First-principles data

crystal	case	functional	remark	result
reaction Mo(CH2CHCH2)Cp(CO)2* → Mo(CH2CHCH)Cp(CO)2* + H* on Mo(110) precovered with 4.6 O per nm²	1.75 nm² cell	harmonic transition-state theory on RPBE//rev-vdW-DF2	any barrier to entering the layer is left out; may be too fast, as any rise to the separated fragments isn't counted	log10 of the reaction probability per collision from the gas (300 °C, if the layer doesn't block it) 0.0
OH_ads → H_ads + O_ads on O-precovered Ru(10-15), with 8.9 × 10^14 O atoms/cm² already on the surface	1.35 nm² cell	harmonic transition-state theory on RPBE//rev-vdW-DF2	the layer rearranges into a higher form than its reference, and a lower one may exist; the barrier may be too high, as the path starts above the reactants' lowest state; the search may have missed a lower arrangement of the layer	log10 of the backward rate constant in s⁻¹ (300 °C, per site at unit coverages) 8.0
Ge(111) terminated with one F per outermost Ge atom	etch step (*Ge)3GeF + MeOH(g) → (*Ge)3Ge(OCH3) + HF(g) (MeOH replacing F), 1.25 nm² cell	rev-vdW-DF2//r²SCAN+rVV10	not checked against measurements	adsorption energy before reaction (negative if bound) -0.59 eV; reaction energy (from the separated reactants to the separated products) -0.07 eV; reaction energy (from the separated reactants to the adsorbed products, before desorption) -0.47 eV; desorption energy of the gaseous product 0.41 eV
C–O cleavage step CO(a) → C(a) + O(a) on the Ir(211) facet precovered by CO at a surface density of 9.1 per nm²	1.09 nm² cell	rev-vdW-DF2	not checked against measurements	reaction energy (each species adsorbed separately) 1.63 eV